Simulation summary

With PBEsol, we obtain for interstitial H in a TiN(001)/a-HfO₂/TiN(001) stack (1.6 Å from the outermost electrode layer at interface 1, areal density 8.6×10¹³ cm⁻²) (remark: one site in one model; includes a wider rearrangement of the stack; not checked against measurements) an E^f at EF of the metal electrode, vs. H₂ molecules of -0.51 eV.